Computed values

crystal, symmetry, theory, result
Zn2SSe, No. 160, PBE0@PBE, calculated VBM–CBM gap 3.3 eV
ZrSiN2O, No. 8, MACE-MPA-0 (machine-learned potential), formation energy from the elements -1.7 eV/atom